Calculated properties

Task: estimate the B3LYP-D4/C-PCM result for the second transition state in the aqueous cleavage of the Zr-N bond of Zr(OH)3-NHZr(OH)3 (a cluster model of the oxidised surface of a nitride of Zr) by H2O2 (keeping its O-O bond) (3 further explicit waters, etchant at 1 mol/L, a path on which the metal first binds the new group; at this point: H transfer).
Answer: Zr–N distance to the leaving group 2.322 Å and imaginary frequency magnitude 550 1/cm